When the reaction BH3* → BH2* + H* on Cu(111) is calculated with harmonic transition-state theory on r2SCAN+rVV10//rev-vdW-DF2 (remark: the same calculation in rev-vdW-DF2 missed its lab check on barriers), the lg(k_fwd/s⁻¹) at 200 °C is 6.9, the lg(k_fwd/s⁻¹) at 300 °C is 8.0, the lg(k_fwd/s⁻¹) at 400 °C is 8.8, the log10 k_b (s⁻¹ per site, unit coverages) at 300 °C is 11.1 and the log10 of the reaction probability per gas-surface collision at 300 °C is 0.0. When CH3N(a) → CH2N(a) + H(a) on the Ru(0001) facet is calculated with harmonic transition-state theory on optB88-vdW//rev-vdW-DF2 (remark: the same calculation in rev-vdW-DF2 missed its lab check on barriers), the lg(k_fwd/s⁻¹) at 200 °C is 5.6, the lg(k_fwd/s⁻¹) at 300 °C is 6.8, the lg(k_fwd/s⁻¹) at 400 °C is 7.7 and the log10 k_b (s⁻¹ per site, unit coverages) at 300 °C is 6.7. When CHNH(a) → CNH(a) + H(a) on the Mo(321) facet is calculated with harmonic transition-state theory on optB88-vdW//rev-vdW-DF2 (remark: the same calculation in rev-vdW-DF2 missed its lab check on barriers), the lg(k_fwd/s⁻¹) at 200 °C is 8.4, the lg(k_fwd/s⁻¹) at 300 °C is 9.3, the lg(k_fwd/s⁻¹) at 400 °C is 9.9 and the log10 k_b (s⁻¹ per site, unit coverages) at 300 °C is 4.5. We ran harmonic transition-state theory on optB88-vdW//rev-vdW-DF2 on the reaction SiHOCH(CH2N(CH3)2)(CH3)* → dmap* + SiH* on Ni/Si-terminated NiSi(010) (axes b < a < c) (dmap: 1-dimethylamino-2-propoxide) (remark: the same calculation in rev-vdW-DF2 missed its lab check on barriers) and found that its lg(k_fwd/s⁻¹) at 200 °C is 11.4, its lg(k_fwd/s⁻¹) at 300 °C is 11.6, its lg(k_fwd/s⁻¹) at 400 °C is 11.7 and its log10 k_b (s⁻¹ per site, unit coverages) at 300 °C is 7.9. When Cl atom transfer from adsorbed SiClF3 to the Si-terminated Mo3Si(110) surface, leaving SiF3* is calculated with harmonic transition-state theory on r2SCAN+rVV10//rev-vdW-DF2 (remark: the same calculation in rev-vdW-DF2 missed its lab check on barriers), the lg(k_fwd/s⁻¹) at 200 °C is 8.1, the lg(k_fwd/s⁻¹) at 300 °C is 8.8, the lg(k_fwd/s⁻¹) at 400 °C is 9.2, the log10 k_b (s⁻¹ per site, unit coverages) at 300 °C is 3.7 and the log10 of the reaction probability per gas-surface collision at 300 °C is -4.3. We ran harmonic transition-state theory on RPBE//rev-vdW-DF2 on the reaction Ir(acac)(CO)2* + H* → Ir(CO)2* + Hacac* on Ir(211) (Hacac: acetylacetone (enol), acac: acetylacetonate) and found that its log10 of the forward rate constant in s⁻¹ at 200 °C, per site at unit coverages is -6.3, its log10 of the forward rate constant in s⁻¹ at 300 °C, per site at unit coverages is -2.8, its log10 of the forward rate constant in s⁻¹ at 400 °C, per site at unit coverages is -0.4 and its log10 k_b (s⁻¹ per site, unit coverages) at 300 °C is -4.2. We ran harmonic transition-state theory on rev-vdW-DF2 on the reaction Rh(cyclo[CH2CHCHCHCHCH])(MeCp)* → Rh(MeCp)* + cyclo[CH2CHCHCHCHCH]* on Rh(111) (remark: this method missed its lab check on barriers; the barrier may be too low, as DFT didn't follow the whole path; the barrier may be far too high, as the path may not begin at the reactant's lowest pose) and found that its lg(k_fwd/s⁻¹) at 200 °C is 6.3, its lg(k_fwd/s⁻¹) at 300 °C is 7.5, its lg(k_fwd/s⁻¹) at 400 °C is 8.3 and its log10 k_b (s⁻¹ per site, unit coverages) at 300 °C is 3.3. When the reaction Mo((CH3)3CN)2(N(CH3)2)(NH)* + H* → Mo((CH3)3CN)2(NH)* + HN(CH3)2* on Mo/N-terminated β-Mo2N(001) is calculated with harmonic transition-state theory on r2SCAN+rVV10//rev-vdW-DF2 (remark: the same calculation in rev-vdW-DF2 missed its lab check on barriers; the program warned about an electronic state; the saddle is only one stage's, and another may be higher; DFT didn't follow the whole path), the log10 of the forward rate constant in s⁻¹ at 200 °C, per site at unit coverages is -5.9, the log10 of the forward rate constant in s⁻¹ at 300 °C, per site at unit coverages is -2.7, the log10 of the forward rate constant in s⁻¹ at 400 °C, per site at unit coverages is -0.4 and the log10 k_b (s⁻¹ per site, unit coverages) at 300 °C is 1.5.